Calculated properties

Q: What does PBEsol + Landauer transport give for P substituting for Ni at the Σ5 (210)[001] symmetric tilt grain boundary in CsCl-type NiAl (2.73 solute atoms per nm²) (remark: the same calculation in r2SCAN missed its lab check on pure metals' clean boundaries; may not be converged)?
A: The specific resistance added to the clean boundary's is 0.361 fΩ m², the specific resistance is 1.14 fΩ m², the mean electron reflection probability is 53.9 % and the Landauer conductance per area is 0.4713 ×10¹⁵ S/m².